formula, space group, system, theory, remark, result
cassiterite (tin(IV) oxide), -, "Fe-for-Sn substitution, charge +1, spin 3/2, about D2h symmetry, nucleus: O with 1 Fe at 1.93 Å and 2 Sn at 2.12 Å, 1.93 Å from the atom with the most spin, mean of 2 alike", r2SCAN on HSE06 geometries, the ground state is unsure; in a test radical the isotropic part was over 25% off the all-electron value, isotropic part of the ¹⁷O hyperfine tensor -4.27 MHz; ¹⁷O anisotropic HFCC A_aniso (A∥ = A_iso + 2A_aniso) 4.35 MHz
chlorine-passivated Si(100)-2×1 surface with a single Cl on every dimer atom, -, "C atom (bonded to H, C and N; one of 2 alike) of intact adsorbed 1,3-dimethylimidazol-2-ylidene, θ = 0.85 nm⁻²", r2SCAN on r2SCAN+rVV10 geometries, "a bond of the surface opens; less sure, as electrons probably drifted into a level that the hole pulls down", "Q_Bader of C (final state, incl. core-hole charge) -0.76 e; increase in the adsorbate's Bader electron population with the core hole (an overestimate of the charge transfer) 0.25"
alpha-aluminum(III) oxide, "R-3c, No. 167", La-for-Al substitution, HSE06, -, "nearest-neighbour La–O distance, charge state +2 2.14 angstrom; distance of the La atom from the lattice site, charge +2 0.53 angstrom; nearest-neighbour La–O distance, charge state +1 2.13 angstrom; distance of the La atom from the lattice site, charge +1 0.55 angstrom; nearest-neighbour La–O distance, charge state 0 2.12 angstrom; distance of the La atom from the lattice site, charge 0 0.55 angstrom"
"amorphous Si3N4 film surface with NH2 and NH site densities of 4.3 and 4.3 nm⁻², respectively", -, "reaction [C2H3O2]* + MoCl5 → Cl* + [C2H3O2]MoCl4 at a full inhibitor layer of acetic acid (bound by AcOH + NH2* → C2H3O2* + NH3; 4.3 per nm²), less one molecule per cell,, 1.16 nm² supercell, gas pressure 10 Pa", transition-state theory on HSE06-D3(BJ)//r2SCAN+rVV10, not checked against measurements; its edge-sharing tetrahedra may be unusually reactive; one patch of a glass that a learned potential made; the slab has a lower form; with estimated vibrations, decadic logarithm of the rate coefficient in s⁻¹ for reaction out of the adsorbed state at 400 °C -4.5